Simulation summary

With HISS, we obtain for Li3NbO4 (space group Pmn21) a theoretical energy gap of 7.96 eV. With HSE06, we obtain for the (010) face of orthorhombic IrSi (8.1 Å thick layer) a theoretical energy gap of 0.00 eV.